DFT results

Within r2SCAN+U+rVV10, a Ti<sub>2</sub>CsCl<sub>7</sub>(100) slab [P2<sub>1</sub>/m, monoclinic] (terminated by Cs over Cl, from the bulk band edges) is found to have an ionization energy of 5.6 eV.
Within HSE06, a C<sub>11</sub>H<sub>11</sub>NO<sub>5</sub>Zn(10-2) slab [P-1, triclinic] (terminated by H (out of COH<sub>2</sub>) over CH<sub>2</sub> (out of C<sub>5</sub>H<sub>3</sub>), a half-occupied layer of H, O (out of O<sub>2</sub>H), a half-occupied layer of H, OH (out of O<sub>2</sub>H), a half-occupied layer of H, N, C<sub>4</sub>H (out of C<sub>5</sub>H<sub>3</sub>), C, ZnCH, O, 3 C, COH (out of COH<sub>2</sub>) and H, from the bulk band edges) is found to have an ionization energy of 6.7 eV.
an Y<sub>2</sub>CS(10-14) slab [R-3m, rhombohedral] (terminated by Y over CS, from the bulk band edges) was studied in HSE06, where its ionization energy equals 3.9 eV.
Within r2SCAN, a CuHoS<sub>2</sub>(100) slab [Pnma, orthorhombic] (terminated by CuS over Ho, from the bulk band edges) (remark: 4f levels left out) is found to have an ionization energy of 6.2 eV.
Within HSE06, a BaPO<sub>3</sub>F(110) slab [P2<sub>1</sub>/c, monoclinic] (terminated by F over O and O, from the bulk band edges) is found to have an ionization energy of 8.0 eV.
Within r2SCAN, a calcite-type ZnCO<sub>3</sub>(01-18) slab (terminated by O over ZnCO, from the bulk band edges) is found to have an ionization energy of 7.2 eV.
a GaIn<sub>3</sub>O<sub>6</sub>(332) slab [Ia-3, cubic] (terminated by O (out of In<sub>2</sub>O<sub>2</sub>) over a half-occupied layer of In<sub>2</sub>O<sub>2</sub>, In<sub>4</sub>O<sub>6</sub> (out of In<sub>4</sub>O<sub>8</sub>) and O, from the bulk band edges) was studied in HSE06, where its ionization energy equals 7.4 eV.
an AlCa<sub>2</sub>SbO<sub>6</sub>(010) slab [P2<sub>1</sub>/c, monoclinic] (terminated by 2 O over Ca, from the bulk band edges) was studied in HSE06, where its ionization energy equals 8.0 eV.
Within r2SCAN, the (001) surface of AgHg2GaS4 [I-42m] (ending in half a plane of Hg over 2 S, from the bulk band edges) is found to have an ionization energy of 5.5 eV.
a Gd<sub>2</sub>Ba<sub>2</sub>O<sub>5</sub>(100) slab [P4mm, tetragonal] (terminated by Ba<sub>2</sub>O<sub>2</sub> over Gd<sub>2</sub>O<sub>3</sub>, from the bulk band edges) was studied in r2SCAN, where its ionization energy equals 3.6 eV.
a WY<sub>3</sub>O<sub>7</sub>(110) slab [C222<sub>1</sub>, orthorhombic] (terminated by a half-occupied layer of O over 2 O and Y, from the bulk band edges) was studied in r2SCAN+U, where its ionization energy equals 4.8 eV.
Within HSE06, a SnIn<sub>2</sub>MgAs<sub>4</sub>(001) slab [I-42m, tetragonal] (terminated by a half-occupied layer of In over 2 As, from the bulk band edges) is found to have an ionization energy of 5.1 eV.
a PbP<sub>7</sub>(011) slab [P2<sub>1</sub>/c, monoclinic] (terminated by P over Pb, from the bulk band edges) was studied in r2SCAN, where its ionization energy equals 4.6 eV.
Within HSE06, an Al<sub>2</sub>Si<sub>2</sub>O<sub>7</sub>(110) slab [C2/c, monoclinic] (terminated by O (out of SiO) over Si (out of SiO) and O, from the bulk band edges) is found to have an ionization energy of 9.1 eV.
Within r2SCAN+U+rVV10, a Tl<sub>2</sub>MnF<sub>5</sub>·H<sub>2</sub>O(110) slab [Cmcm, orthorhombic] (terminated by a half-occupied layer of Tl over O, from the bulk band edges) is found to have an ionization energy of 6.3 eV.
Within r2SCAN, a Bi<sub>3</sub>AgO<sub>6</sub>(100) slab [P2/m, monoclinic] (terminated by a half-occupied layer of O over Bi, from the bulk band edges) is found to have an ionization energy of 5.6 eV.